Relaxed structures from a DFT study of a Ge vacancy near the interface of SiO2 on relaxed Si0.25Ge0.75(001)

They can include metastable forms and reference structures, such as a clean host or a free molecule. Learned potentials proposed many of the starting structures, and made any amorphous part.

A periodic cell (Ge69H4O72Si66), relaxed in HSE06:
211
Lattice="11.2212 0 0 0 11.2212 0 0.0683 0.5976 30.4881" pbc="T T T"
O 10.584 5.555 0.136
O 3.55 11.218 0.406
Ge 6.699 1.181 0.484
O 5.304 9.351 0.491
Ge 1.772 7.31 0.563
O 11.127 0.62 0.652
Si 4.739 4.883 0.721
Si 6.642 6.389 0.69
Si 10.162 10.526 0.874
Si 9.633 4.544 0.969
Si 1.018 1.766 1.064
Si 5.861 8.371 1.682
Si 2.788 0.43 1.822
Ge 5.731 2.995 1.863
Ge 0.157 8.667 1.89
Ge 8.333 0.2 2.047
Ge 2.804 5.544 2.059
Ge 8.241 5.819 2.323
Ge 11.103 3.372 2.514
Ge 4.272 7.191 3.172
Ge 4.26 1.628 3.262
Ge 9.883 7.276 3.336
Ge 7.074 9.771 3.279
Ge 1.605 10.033 3.281
Ge 9.687 1.638 3.512
Ge 7.028 4.188 3.588
Ge 11.154 5.407 4.434
Ge 0.021 0.125 4.686
Ge 5.568 5.758 4.735
Si 2.916 8.544 4.652
Ge 5.59 11.237 4.669
Si 2.965 2.902 4.807
Si 8.498 8.572 4.809
Si 8.374 2.879 5.014
Ge 1.443 6.989 5.862
Ge 1.407 1.586 6.076
Si 4.204 4.376 6.146
Ge 7.061 7.142 6.109
Si 4.193 9.905 6.099
Si 9.871 9.946 6.122
Ge 6.957 1.408 6.184
Si 9.808 4.32 6.162
Ge 0.029 8.44 7.397
Ge 5.573 2.894 7.532
Ge 11.232 2.962 7.536
Ge 2.789 5.733 7.501
Ge 8.447 5.738 7.542
Ge 5.625 8.563 7.502
Ge 2.843 11.333 7.494
Ge 8.473 11.292 7.556
Ge 7.04 4.298 8.945
Ge 4.2 7.162 8.92
Ge 1.426 9.872 8.889
Ge 4.17 1.539 8.986
Ge 9.835 1.537 8.96
Ge 1.427 4.327 8.969
Ge 9.829 7.159 8.957
Ge 7.042 9.916 8.966
Si 8.461 2.935 10.348
Ge 5.587 5.715 10.33
Si 2.844 8.55 10.34
Ge 11.236 11.297 10.344
Si 2.82 2.959 10.374
Ge 11.206 5.709 10.368
Si 8.427 8.549 10.354
Ge 5.63 11.343 10.373
Ge 1.444 1.55 11.75
Si 4.195 4.334 11.734
Si 9.808 4.3 11.742
Ge 1.437 7.13 11.725
Ge 7.013 7.145 11.727
Si 4.221 9.926 11.715
Si 9.792 9.923 11.704
Ge 7.072 1.573 11.758
Ge 5.646 3.031 13.13
Ge 8.412 5.698 13.11
Ge 11.166 8.517 13.063
Ge 2.898 11.35 13.121
Ge 11.226 2.966 13.172
Ge 2.817 5.69 13.172
Ge 5.574 8.543 13.156
Ge 8.476 11.335 13.15
Ge 1.38 9.93 14.397
Ge 4.33 1.578 14.547
Ge 9.812 7.07 14.534
Ge 9.829 1.572 14.608
Ge 4.127 7.162 14.616
Ge 7.072 9.898 14.553
Ge 1.429 4.314 14.687
Ge 6.991 4.441 14.652
Si 8.493 8.515 15.923
Si 2.647 8.572 15.902
Ge 0.083 11.328 15.929
Si 2.872 2.849 16.002
Si 8.421 3.002 15.955
Ge 5.754 11.355 15.98
Ge 11.224 5.795 16.105
Ge 5.572 5.905 16.12
Ge 3.763 10.351 17.009
Si 2.043 0.849 17.106
Si 10.301 9.503 17.096
Si 0.816 7.813 17.246
Si 7.221 1.549 17.33
Si 4.265 4.266 17.328
Si 7.058 7.377 17.442
Ge 9.903 4.176 17.46
H 10.924 3.127 17.929
O 8.439 0.928 18.272
O 3.323 5.072 18.446
O 7.768 6.253 18.364
Si 5.534 2.654 18.517
O 6.499 8.509 18.506
H 3.968 9.986 18.477
O 9.882 9.953 18.627
O 1.866 0.823 18.765
O 4.381 1.564 18.949
O 1.003 7.675 18.894
Si 8.887 5.462 19.213
Si 9.011 11.099 19.365
O 0.923 5.181 19.594
Si 2.95 1.578 19.703
Si 2.427 4.63 19.72
O 2.352 3.051 19.838
O 9.959 6.545 19.78
O 6.134 3.239 19.899
Si 0.339 6.647 19.957
Si 6.659 9.18 19.977
O 7.689 10.417 20.003
O 9.964 0.609 20.472
O 8.138 4.792 20.491
O 5.209 9.704 20.505
Si 6.673 4.295 20.972
O 3.021 5.171 21.105
O 5.608 5.505 21.063
O 7.197 8.101 21.072
O 3.188 1.002 21.175
O 3.973 7.559 21.344
O 0.707 7.039 21.472
Si 4.23 6.015 21.722
Si 4.428 9.045 21.774
Si 10.554 11.476 21.953
O 3.133 9.879 22.236
O 10.098 9.948 22.176
O 0.943 11.511 22.193
O 6.774 3.522 22.369
Si 2.55 11.39 22.392
Si 6.966 8.109 22.679
O 9.861 1.227 23.037
O 5.552 8.879 22.955
Si 0.5 6.803 23.054
O 6.932 6.585 23.197
O 4.188 5.807 23.323
O 11.049 5.377 23.404
O 8.145 8.841 23.475
Si 9.72 9.138 23.508
O 10.658 7.859 23.607
O 3.073 0.714 23.823
O 1.897 6.955 23.843
Si 6.513 3.107 23.9
O 5.124 2.323 24.099
O 7.651 2.043 24.299
Si 9.253 1.935 24.356
O 9.842 3.41 24.448
Si 3.195 6.275 24.518
Si 10.143 4.955 24.679
Si 7.194 5.97 24.675
O 6.556 4.48 24.772
O 8.79 5.825 24.838
O 10.009 9.988 24.81
Si 4.056 1.42 24.905
O 2.8 4.986 25.393
O 3.942 7.357 25.452
O 9.618 1.14 25.711
O 6.55 7.025 25.732
O 3.162 2.42 25.802
O 4.783 11.596 25.927
O 10.974 5.152 26.04
Si 10.281 10.936 26.046
O 0.653 11.119 26.244
Si 3.225 3.878 26.483
Si 5.195 7.598 26.453
O 5.194 9.17 26.869
O 4.687 4.194 27.085
Si 4.529 10.619 27.213
O 9.664 10.242 27.368
O 2.926 10.533 27.389
Si 10.733 5.122 27.629
Si 1.482 11.174 27.633
O 2.247 3.903 27.747
O 5.042 6.713 27.797
O 9.215 5.575 27.971
O 1.454 1.462 28.177
O 10.987 3.617 28.209
Si 5.252 5.165 28.244
O 0.541 6.192 28.281
O 6.803 4.734 28.41
Si 1.221 2.997 28.584
O 5.074 11.194 28.648
O 0.716 10.247 28.71
Si 10.371 9.818 28.758
Si 8.086 5.413 29.11
O 10.349 8.244 29.064
Si 0.2 7.115 29.578
H 7.482 2.287 29.725
O 4.489 4.991 29.653
O 7.557 6.829 29.74
O 9.628 10.654 29.917
O 1.476 3.146 30.171
O 8.707 4.479 30.306
Si 5.081 11.383 30.284
H 2.816 8.941 30.471

A periodic cell (Ge69H4O72Si66, charge -1, net moment 1 μB), relaxed in HSE06:
211
Lattice="11.2212 0 0 0 11.2212 0 0.0683 0.5976 30.4881" pbc="T T T"
O 10.565 5.595 0.113
O 3.534 0.015 0.416
Ge 6.672 1.204 0.52
Ge 1.781 7.387 0.501
O 5.287 9.363 0.514
O 11.116 0.639 0.649
Si 4.708 4.902 0.723
Si 6.62 6.398 0.687
Si 10.145 10.55 0.891
Si 9.631 4.568 0.956
Si 1.015 1.775 1.074
Si 5.848 8.368 1.695
Si 2.785 0.445 1.847
Ge 5.677 3.009 1.893
Ge 0.148 8.685 1.877
Ge 2.715 5.575 1.982
Ge 8.318 0.214 2.07
Ge 8.225 5.823 2.312
Ge 11.108 3.407 2.492
Ge 4.243 7.163 3.154
Ge 4.229 1.637 3.321
Ge 9.889 7.266 3.326
Ge 7.068 9.765 3.295
Ge 1.597 10.035 3.288
Ge 9.7 1.654 3.51
Ge 7.02 4.189 3.59
Ge 11.155 5.399 4.413
Si 2.916 8.535 4.648
Ge 0.025 0.135 4.702
Ge 5.535 5.732 4.741
Ge 5.578 11.233 4.662
Si 2.862 2.966 4.781
Si 8.505 8.556 4.804
Si 8.371 2.876 5.014
Ge 1.451 6.969 5.856
Ge 1.446 1.553 6.106
Ge 7.057 7.117 6.096
Si 4.198 9.887 6.105
Si 9.878 9.932 6.119
Ge 6.96 1.394 6.184
Si 4.205 4.313 6.157
Si 9.821 4.303 6.158
Ge 0.04 8.425 7.394
Ge 0.021 2.934 7.529
Ge 5.589 2.89 7.541
Ge 2.806 5.707 7.49
Ge 8.45 5.717 7.536
Ge 5.631 8.543 7.497
Ge 2.835 11.298 7.508
Ge 8.478 11.277 7.551
Ge 4.207 7.138 8.917
Ge 9.833 7.143 8.948
Ge 1.442 9.838 8.904
Ge 4.182 1.515 8.982
Ge 9.844 1.519 8.96
Ge 1.432 4.311 8.962
Ge 7.059 4.268 8.955
Ge 7.048 9.898 8.964
Ge 5.598 5.694 10.327
Ge 0.025 11.276 10.341
Si 2.83 2.942 10.366
Si 8.478 2.915 10.359
Ge 11.212 5.691 10.363
Si 2.854 8.519 10.351
Si 8.435 8.534 10.351
Ge 5.634 11.326 10.371
Ge 1.453 1.534 11.745
Si 4.204 4.315 11.732
Si 9.822 4.282 11.747
Ge 1.445 7.104 11.729
Ge 7.02 7.128 11.724
Si 4.232 9.907 11.717
Si 9.802 9.906 11.704
Ge 7.08 1.551 11.759
Ge 5.654 3.012 13.129
Ge 8.421 5.682 13.109
Ge 11.176 8.499 13.063
Ge 2.907 11.334 13.118
Ge 11.24 2.949 13.175
Ge 2.825 5.668 13.176
Ge 5.585 8.526 13.157
Ge 8.485 11.317 13.152
Ge 1.388 9.916 14.396
Ge 4.337 1.563 14.547
Ge 9.82 7.056 14.534
Ge 9.838 1.558 14.607
Ge 6.997 4.426 14.65
Ge 4.134 7.148 14.614
Ge 7.081 9.882 14.557
Ge 1.439 4.296 14.692
Si 8.503 8.499 15.926
Si 2.656 8.56 15.902
Ge 0.092 11.316 15.93
Si 2.881 2.834 16.008
Si 8.428 2.988 15.955
Ge 5.76 11.34 15.981
Ge 11.234 5.783 16.106
Ge 5.579 5.893 16.119
Ge 3.769 10.338 17.012
Si 2.05 0.837 17.111
Si 10.311 9.492 17.094
Si 0.824 7.802 17.243
Si 7.224 1.538 17.328
Si 4.269 4.26 17.33
Si 7.064 7.365 17.441
Ge 9.906 4.168 17.46
H 10.923 3.122 17.945
O 8.44 0.917 18.278
O 7.763 6.245 18.38
Si 5.543 2.651 18.516
O 3.323 5.063 18.452
O 6.507 8.503 18.504
H 3.97 9.975 18.482
O 9.893 9.944 18.63
O 1.875 0.816 18.774
O 1.01 7.669 18.896
O 4.389 1.565 18.96
Si 8.892 5.453 19.215
Si 9.021 11.089 19.363
O 0.926 5.181 19.616
Si 2.956 1.577 19.708
Si 2.43 4.626 19.727
O 2.35 3.048 19.848
O 9.961 6.542 19.783
O 6.15 3.231 19.899
Si 0.34 6.651 19.96
Si 6.668 9.17 19.974
O 7.705 10.402 20.012
O 9.976 0.606 20.467
O 8.148 4.787 20.502
O 5.22 9.7 20.505
Si 6.679 4.291 20.973
O 3.027 5.169 21.111
O 5.613 5.502 21.055
O 7.198 8.085 21.069
O 3.196 1.005 21.182
O 3.983 7.557 21.349
O 0.698 7.066 21.474
Si 4.24 6.011 21.724
Si 4.44 9.043 21.775
Si 10.564 11.483 21.95
O 3.146 9.879 22.238
O 10.093 9.962 22.184
O 0.953 11.505 22.196
O 6.765 3.524 22.374
Si 2.561 11.391 22.397
Si 6.97 8.095 22.676
O 9.879 1.25 23.025
O 5.564 8.879 22.954
Si 0.511 6.835 23.058
O 6.921 6.575 23.2
O 4.202 5.801 23.325
O 11.043 5.418 23.406
O 8.16 8.81 23.467
Si 9.723 9.155 23.521
O 10.707 7.912 23.644
O 3.084 0.713 23.828
O 1.919 6.963 23.827
Si 6.521 3.107 23.907
O 5.131 2.326 24.117
O 7.658 2.033 24.288
Si 9.264 1.96 24.34
O 9.813 3.451 24.4
Si 3.206 6.277 24.517
Si 10.138 4.984 24.677
Si 7.195 5.978 24.685
O 6.581 4.477 24.783
O 8.793 5.865 24.843
O 9.949 10.034 24.815
Si 4.058 1.424 24.92
O 2.798 4.99 25.387
O 3.946 7.364 25.448
O 9.656 1.196 25.703
O 6.544 7.035 25.734
O 3.154 2.429 25.799
O 4.779 11.603 25.945
O 10.97 5.145 26.039
Si 10.272 10.972 26.049
O 0.651 11.106 26.228
Si 3.22 3.886 26.484
Si 5.19 7.605 26.462
O 5.182 9.176 26.878
O 4.685 4.199 27.076
Si 4.52 10.626 27.236
O 9.639 10.306 27.374
O 2.914 10.542 27.392
Si 10.726 5.144 27.633
Si 1.469 11.187 27.626
O 2.24 3.92 27.744
O 5.03 6.712 27.796
O 9.204 5.594 27.953
O 1.438 1.485 28.137
O 10.985 3.644 28.22
Si 5.253 5.162 28.245
O 0.526 6.229 28.265
O 6.807 4.742 28.384
Si 1.216 3.012 28.587
O 0.689 10.282 28.706
O 5.061 11.197 28.667
Si 10.344 9.855 28.762
O 10.316 8.275 29.023
Si 8.08 5.429 29.103
O 4.498 4.975 29.649
Si 0.183 7.164 29.563
O 7.536 6.838 29.727
H 7.455 2.299 29.754
O 9.607 10.678 29.928
O 1.488 3.136 30.167
O 8.71 4.495 30.286
Si 5.069 11.397 30.312
H 2.731 9.076 30.367

A periodic cell (Ge69H4O72Si66, charge -2), relaxed in HSE06:
211
Lattice="11.2212 0 0 0 11.2212 0 0.0683 0.5976 30.4881" pbc="T T T"
O 10.529 5.591 0.067
O 3.525 0.033 0.442
Ge 1.771 7.413 0.478
O 5.261 9.359 0.531
O 11.105 0.619 0.623
Ge 6.653 1.208 0.556
Si 4.705 4.903 0.728
Si 6.614 6.403 0.691
Si 9.605 4.546 0.915
Si 10.129 10.541 0.903
Si 0.991 1.764 1.066
Si 5.831 8.36 1.712
Si 2.777 0.474 1.877
Ge 5.639 3.006 1.929
Ge 2.682 5.578 1.947
Ge 0.145 8.686 1.889
Ge 8.31 0.208 2.09
Ge 8.235 5.816 2.299
Ge 11.072 3.407 2.435
Ge 4.227 7.139 3.166
Ge 9.928 7.22 3.339
Ge 7.05 9.762 3.313
Ge 1.599 10.041 3.3
Ge 4.144 1.72 3.395
Ge 9.706 1.652 3.509
Ge 7.021 4.195 3.591
Ge 0.018 5.322 4.385
Ge 0.052 0.161 4.726
Si 2.686 3.188 4.705
Si 2.919 8.532 4.66
Ge 5.551 11.264 4.658
Ge 5.52 5.709 4.763
Si 8.526 8.543 4.798
Si 8.379 2.878 5.012
Ge 1.454 6.96 5.866
Ge 1.52 1.591 6.092
Si 9.857 4.287 6.148
Ge 7.069 7.105 6.088
Si 4.211 9.885 6.111
Si 9.896 9.932 6.116
Ge 6.971 1.39 6.184
Si 4.192 4.256 6.156
Ge 0.061 8.434 7.401
Ge 0.045 2.909 7.526
Ge 5.611 2.892 7.545
Ge 2.835 5.7 7.485
Ge 8.476 5.707 7.522
Ge 5.647 8.534 7.493
Ge 2.841 11.294 7.508
Ge 8.493 11.27 7.547
Ge 4.218 7.136 8.919
Ge 9.845 7.144 8.942
Ge 1.459 9.841 8.916
Ge 4.199 1.51 8.978
Ge 9.858 1.516 8.961
Ge 1.444 4.311 8.954
Ge 7.083 4.261 8.956
Ge 7.06 9.895 8.962
Ge 5.617 5.692 10.323
Ge 0.04 11.278 10.346
Si 2.843 2.942 10.361
Si 8.499 2.912 10.366
Ge 11.223 5.69 10.359
Si 2.868 8.517 10.357
Si 8.447 8.532 10.351
Ge 5.644 11.324 10.372
Ge 1.466 1.54 11.747
Si 4.217 4.314 11.729
Ge 1.457 7.1 11.73
Ge 7.032 7.127 11.726
Si 4.245 9.906 11.722
Si 9.814 9.905 11.706
Ge 7.092 1.548 11.759
Si 9.838 4.281 11.75
Ge 5.664 3.01 13.128
Ge 8.433 5.681 13.11
Ge 11.188 8.497 13.064
Ge 2.917 11.335 13.118
Ge 0.035 2.953 13.181
Ge 2.836 5.664 13.178
Ge 5.597 8.525 13.16
Ge 8.496 11.315 13.155
Ge 1.397 9.918 14.397
Ge 9.83 7.056 14.536
Ge 4.345 1.566 14.55
Ge 9.848 1.561 14.608
Ge 4.142 7.15 14.613
Ge 7.091 9.881 14.561
Ge 1.45 4.296 14.701
Ge 7.005 4.425 14.651
Si 8.512 8.498 15.931
Si 2.664 8.561 15.904
Ge 0.101 11.319 15.933
Si 2.89 2.835 16.016
Si 8.434 2.987 15.959
Ge 5.768 11.34 15.982
Ge 11.245 5.786 16.111
Ge 5.584 5.894 16.12
Ge 3.775 10.341 17.016
Si 2.057 0.838 17.115
Si 10.319 9.494 17.096
Si 0.831 7.806 17.245
Si 7.224 1.538 17.329
Si 4.273 4.266 17.337
Si 7.069 7.364 17.44
Ge 9.909 4.174 17.465
H 10.921 3.131 17.966
O 8.434 0.918 18.292
O 7.757 6.249 18.395
Si 5.549 2.658 18.518
O 3.322 5.066 18.462
O 6.509 8.508 18.503
H 3.973 9.98 18.488
O 9.901 9.947 18.635
O 1.881 0.817 18.782
O 1.015 7.678 18.902
O 4.394 1.579 18.977
Si 8.892 5.458 19.221
Si 9.025 11.089 19.366
O 0.924 5.193 19.635
Si 2.957 1.585 19.714
Si 2.426 4.631 19.735
O 9.959 6.553 19.785
O 2.341 3.053 19.859
O 6.171 3.23 19.902
Si 0.337 6.665 19.964
Si 6.672 9.168 19.973
O 7.717 10.393 20.025
O 9.98 0.612 20.47
O 8.154 4.798 20.518
O 5.226 9.704 20.506
Si 6.686 4.292 20.978
O 3.024 5.172 21.121
O 5.61 5.496 21.058
O 7.187 8.074 21.066
O 3.195 1.015 21.191
O 3.988 7.558 21.347
O 0.683 7.097 21.477
Si 4.24 6.012 21.727
Si 4.442 9.046 21.772
Si 10.565 11.493 21.953
O 3.147 9.881 22.233
O 10.082 9.977 22.193
O 0.955 11.503 22.203
O 6.763 3.525 22.381
Si 2.564 11.393 22.401
Si 6.962 8.085 22.672
O 9.889 1.27 23.023
O 5.564 8.881 22.953
Si 0.505 6.864 23.062
O 6.902 6.569 23.204
O 4.202 5.807 23.329
O 11.024 5.454 23.402
O 8.16 8.789 23.456
Si 9.711 9.171 23.53
O 10.729 7.957 23.672
O 3.091 0.707 23.833
O 1.921 6.977 23.816
Si 6.523 3.107 23.915
O 5.136 2.322 24.124
O 7.662 2.031 24.291
Si 9.27 1.98 24.338
O 9.791 3.481 24.371
Si 3.2 6.289 24.515
Si 10.125 5.008 24.675
Si 7.181 5.984 24.695
O 6.585 4.476 24.791
O 8.782 5.891 24.847
O 9.877 10.068 24.82
Si 4.055 1.429 24.929
O 2.783 5.005 25.381
O 3.935 7.384 25.439
O 9.686 1.235 25.703
O 6.524 7.042 25.737
O 3.139 2.445 25.78
O 10.963 5.148 26.03
O 4.769 11.618 25.967
Si 10.255 10.99 26.053
O 0.639 11.071 26.208
Si 3.202 3.897 26.479
Si 5.17 7.618 26.468
O 5.168 9.188 26.883
O 4.667 4.208 27.064
Si 4.505 10.636 27.259
O 9.614 10.345 27.38
O 2.898 10.549 27.391
Si 10.716 5.165 27.629
Si 1.447 11.187 27.613
O 2.219 3.927 27.732
O 4.99 6.719 27.79
O 9.194 5.624 27.927
O 1.401 1.498 28.078
O 10.968 3.664 28.217
Si 5.24 5.17 28.237
O 0.522 6.251 28.243
O 6.802 4.775 28.32
Si 1.195 3.015 28.575
O 0.663 10.304 28.702
O 5.039 11.201 28.689
Si 10.32 9.867 28.765
O 10.299 8.283 28.986
Si 8.06 5.456 29.072
O 4.515 4.961 29.647
Si 0.166 7.178 29.552
O 7.508 6.855 29.708
H 7.421 2.307 29.781
O 9.579 10.664 29.941
O 1.486 3.106 30.147
O 8.669 4.499 30.239
H 2.681 9.11 30.3
Si 5.056 11.401 30.345

A periodic cell (Ge69H4O72Si66, charge -3, net moment 1 μB), relaxed in HSE06:
211
Lattice="11.2212 0 0 0 11.2212 0 0.0683 0.5976 30.4881" pbc="T T T"
O 10.503 5.532 0.032
O 11.101 0.431 0.48
Ge 1.75 7.36 0.527
O 5.301 9.305 0.506
O 3.534 11.182 0.456
Ge 6.653 1.176 0.564
Si 4.738 4.896 0.747
Si 6.672 6.374 0.735
Si 9.643 4.426 0.894
Si 10.095 10.422 0.89
Si 0.91 1.632 0.963
Si 5.839 8.336 1.734
Si 2.729 0.437 1.852
Ge 5.64 2.982 1.937
Ge 0.122 8.625 1.941
Ge 2.699 5.531 1.989
Ge 8.32 0.176 2.088
Ge 11.178 3.314 2.341
Ge 8.321 5.744 2.303
Ge 4.21 7.15 3.187
Ge 7.042 9.76 3.326
Ge 1.588 10.021 3.312
Ge 4.102 1.71 3.368
Ge 9.732 1.658 3.446
Ge 9.971 7.153 3.421
Ge 7.028 4.187 3.592
Ge 0.246 5.353 4.46
Ge 0.034 0.166 4.712
Si 2.665 3.204 4.691
Si 2.911 8.55 4.706
Ge 5.549 11.295 4.658
Ge 5.534 5.723 4.759
Si 8.531 8.539 4.798
Si 8.442 2.905 4.987
Ge 1.41 7.069 5.97
Ge 1.488 1.614 6.085
Si 4.163 4.307 6.148
Si 9.906 4.357 6.127
Ge 7.069 7.121 6.101
Si 4.215 9.923 6.115
Si 9.881 9.957 6.127
Ge 6.987 1.449 6.159
Ge 0.031 2.947 7.528
Ge 5.604 2.939 7.526
Ge 8.487 5.719 7.521
Ge 2.826 5.761 7.502
Ge 0.064 8.531 7.471
Ge 5.643 8.561 7.497
Ge 2.835 11.335 7.506
Ge 8.476 11.311 7.542
Ge 4.221 7.169 8.938
Ge 9.841 7.178 8.948
Ge 4.202 1.55 8.968
Ge 9.852 1.549 8.965
Ge 1.449 4.338 8.955
Ge 7.078 4.301 8.958
Ge 1.456 9.917 8.961
Ge 7.06 9.923 8.964
Ge 5.619 5.726 10.336
Si 8.49 2.945 10.368
Si 2.848 2.975 10.366
Ge 11.222 5.718 10.358
Si 2.867 8.558 10.369
Si 8.445 8.561 10.36
Ge 0.034 11.337 10.377
Ge 5.639 11.353 10.367
Si 4.218 4.347 11.736
Ge 1.456 7.128 11.73
Ge 7.033 7.157 11.738
Si 4.245 9.941 11.732
Si 9.814 9.936 11.712
Ge 1.465 1.587 11.766
Ge 7.088 1.574 11.759
Si 9.836 4.312 11.754
Ge 5.661 3.035 13.132
Ge 8.433 5.707 13.119
Ge 11.188 8.523 13.065
Ge 2.913 11.368 13.127
Ge 0.033 2.994 13.195
Ge 2.833 5.693 13.184
Ge 5.596 8.554 13.167
Ge 8.491 11.342 13.158
Ge 1.397 9.941 14.402
Ge 9.836 7.08 14.539
Ge 4.343 1.594 14.559
Ge 9.846 1.586 14.609
Ge 4.139 7.176 14.619
Ge 7.092 9.904 14.566
Ge 1.452 4.327 14.714
Ge 7.003 4.444 14.657
Si 8.515 8.518 15.931
Si 2.661 8.583 15.913
Ge 0.095 11.341 15.935
Si 2.889 2.861 16.029
Si 8.43 3.003 15.968
Ge 5.765 11.359 15.985
Ge 11.246 5.814 16.119
Ge 5.577 5.912 16.123
Ge 3.771 10.365 17.02
Si 2.051 0.859 17.116
Si 10.32 9.513 17.099
Si 7.22 1.549 17.334
Si 0.829 7.829 17.253
Si 4.272 4.288 17.355
Si 7.068 7.378 17.427
Ge 9.906 4.198 17.465
H 10.917 3.158 17.98
O 8.414 0.924 18.317
O 7.751 6.274 18.403
Si 5.55 2.671 18.521
O 3.318 5.072 18.493
O 6.501 8.53 18.481
H 3.965 10.014 18.495
O 9.902 9.961 18.642
O 1.871 0.827 18.785
O 1.012 7.699 18.913
O 4.38 1.605 18.978
Si 8.889 5.479 19.219
Si 9.019 11.091 19.378
Si 2.946 1.595 19.716
O 0.915 5.214 19.657
Si 2.41 4.635 19.755
O 9.952 6.574 19.794
O 2.314 3.056 19.879
O 6.193 3.202 19.914
Si 0.33 6.69 19.972
Si 6.667 9.16 19.96
O 7.724 10.373 20.045
O 9.975 0.614 20.482
O 8.153 4.81 20.515
O 5.225 9.7 20.501
Si 6.701 4.272 20.985
O 7.158 8.03 21.03
O 3.006 5.161 21.149
O 5.596 5.45 21.067
O 3.2 1.009 21.186
O 3.995 7.537 21.326
O 0.668 7.136 21.485
Si 4.237 5.994 21.732
Si 4.444 9.025 21.758
Si 10.575 11.488 21.957
O 3.151 9.863 22.219
O 10.086 9.975 22.197
O 0.965 11.486 22.194
O 6.82 3.502 22.385
Si 2.574 11.377 22.393
Si 6.952 8.033 22.637
O 5.566 8.847 22.937
O 9.921 1.268 23.036
Si 0.505 6.89 23.07
O 6.89 6.523 23.183
O 4.207 5.812 23.335
O 11.01 5.483 23.389
O 8.168 8.719 23.396
Si 9.694 9.164 23.525
O 10.759 7.995 23.713
O 3.107 0.684 23.823
O 1.93 6.983 23.805
Si 6.56 3.075 23.915
O 5.188 2.256 24.086
O 7.714 2.028 24.325
Si 9.323 1.974 24.363
O 9.848 3.475 24.381
Si 3.203 6.299 24.517
Si 10.135 5.015 24.672
Si 7.171 5.956 24.683
O 6.576 4.448 24.787
O 8.77 5.866 24.83
O 9.73 10.078 24.81
Si 4.081 1.411 24.911
O 2.782 5.02 25.383
O 3.935 7.4 25.431
O 9.763 1.227 25.72
O 3.182 2.469 25.716
O 6.517 7.025 25.713
O 10.976 5.188 26.017
Si 10.233 10.937 26.047
O 4.766 11.611 25.973
O 0.625 10.885 26.147
Si 3.217 3.898 26.462
Si 5.176 7.616 26.458
O 5.195 9.186 26.861
O 4.67 4.221 27.063
Si 4.504 10.616 27.259
O 9.594 10.313 27.381
O 2.895 10.489 27.361
Si 10.732 5.142 27.621
Si 1.428 11.103 27.551
O 2.216 3.873 27.692
O 4.989 6.726 27.78
O 1.353 1.446 27.877
O 9.217 5.616 27.922
O 10.957 3.612 28.141
Si 5.253 5.18 28.237
O 6.819 4.801 28.28
O 0.576 6.172 28.259
Si 1.175 2.93 28.481
O 0.643 10.287 28.688
O 5.024 11.174 28.689
Si 10.313 9.792 28.751
O 10.351 8.203 28.903
Si 8.076 5.453 29.07
Si 0.187 7.111 29.556
O 4.546 4.972 29.651
O 7.524 6.845 29.72
H 7.394 2.279 29.774
O 1.491 2.927 30.039
O 9.523 10.486 29.954
O 8.65 4.457 30.212
H 2.665 9.049 30.338
Si 5.065 11.358 30.356
